1. SnO (Pmn21), (130) surface, ending in O (out of SnO) over Sn (out of SnO) and SnO: r²SCAN+rVV10 surface energy 0.47 J/m2
2. (100) YbAu surface (Pnma), outermost layer Au, subsurface Yb: r2SCAN surface energy 0.99 J/m2
3. BaCaAg2As2 (P-3m1), (01-12) surface, ending in Ag over As: r²SCAN+rVV10 surface energy 0.87 J/m2
4. Ba<sub>5</sub>Ru<sub>2</sub>O<sub>9</sub>(O<sub>2</sub>) (C2/c), (010)-oriented surface, outermost layer Ba (out of Ba<sub>3</sub>Ru<sub>2</sub>), subsurface O, 4 O, Ba<sub>2</sub>Ru<sub>2</sub> (out of Ba<sub>3</sub>Ru<sub>2</sub>) and 2 O: r2SCAN surface energy 0.79 J/m2
5. (10-1) Mg<sub>3</sub>Hf<sub>2</sub>ZrN<sub>6</sub> surface (C2/m), outermost layer Mg<sub>3</sub>Hf<sub>2</sub>ZrN<sub>6</sub>, subsurface Mg<sub>3</sub>Hf<sub>2</sub>ZrN<sub>6</sub>: r2SCAN surface energy 1.32 J/m2
6. (10-11) ordered Mg<sub>0.5</sub>Zn<sub>0.5</sub>HfRh<sub>2</sub> surface (R-3m), outermost layer half a plane of Mg, subsurface Rh: r2SCAN surface energy 2.34 J/m2
7. (100) LaInF<sub>6</sub> surface (Fm-3m), outermost layer F, subsurface LaInF<sub>4</sub>: r2SCAN surface energy 0.56 J/m2
8. (20-1) La<sub>2</sub>Co<sub>2</sub>Ga<sub>2</sub>C surface (C2/m), outermost layer Ga, subsurface Co: r2SCAN surface energy 1.31 J/m2